First-principles data

We ran r²SCAN on Li$_8$Ag (I4/mmm) and found that its volume is 18.8 Å3/atom.

When Bi$_2$Ru$_2$O$_7$ (Fd$\bar{3}$m) is calculated with r²SCAN, the volume is 12.5 Å3/atom.